Formula & Symmetry & Theory & Remark & Result \\
\hline
Co2Al2Ge & P-3m1 & r²SCAN & without LO-TO splitting & top zone-centre optical mode 386 1/cm \\
Ag$_2$Ga$_2$TeS$_3$ & C2, no. 5 & r²SCAN & - & ΔH$_f$ -0.55 eV per atom \\